When bulk SiC (6H, P63mc) is measured, the band gap is 3.02 eV (298 K). When the (11-20) surface of SiC (P-6m2) (10.8 Å film) is calculated with SCAN, the calculated band gap is 0.81 eV.